First-principles data

HfGeO₄ (hafnium germanate) (Cmmm), +1% biaxial strain in the (001) plane / r2SCAN / energy relative to the unstrained cell: 2.537 meV/atom / mean in-plane stress, positive in tension: 4.049 GPa